DFT results

We ran VASP (PBEsol with hybrid band edges) on lithium-doped SnS with a dopant concentration of 10^19 cm⁻³, annealed at 275 °C after growth at 450 °C, an anion share of 1 and a hydrogen partial pressure of 10^−2.5 bar (remark: hydrogen from H2 or its compound with the anion, whichever gives it the lower chemical potential) and found that its log₁₀ of the hole density in cm⁻³ is 19.22, its base-10 logarithm of the compensating charge per cubic centimeter is 13.32, its log₁₀ of the solubility C_sol in cm⁻³ is 19.88 and its chemical-potential supersaturation is -0.241 eV. We ran DD-r2SCANH with spin-orbit coupling on KSrVO4 (space group Pnma, #62) and found that its lowest direct band-to-band transition energy minus band gap in DD-r2SCANH is 0.00 eV. When CsRbO (space group R-3m) is calculated with rev-vdW-DF2, the ρ_calc is 4.14 g cm⁻³ and the formation energy with respect to competing phases is 18 meV atom⁻¹. We ran DFT-HSE06 on NaBaI3 (space group R-3, #148) and found that its calculated minimum direct energy gap is 4.97 eV. When Sr2Ir3Ga (space group R-3m, #166) is calculated with DFT-r2SCAN, the volume per atom is 19 Å3/atom. When bismuth in the (001) face of silicon at −2 percent strain with the antimony chemical potential set to Δμ = −0.29 eV is calculated with our DFT code (LDA), the surface energy per unit area is 0.775 J m-2, the potential at the clearing threshold is -0.862 eV and the absolute chemical potential offset from the nearest phase boundary is 0.57 eV. In the lab, AgAlO2 (β, cristobalite type) shows a band gap of 2.83 eV. When AgAlO2 (space group P63/mmc) is calculated with DFT-HSE06, the calculated energy gap is 2.9 eV. When the (001) surface of Lu3InSe5 (space group P21/m) is calculated with r2SCAN+rVV10, the surface energy γ is 0.2 J m-2.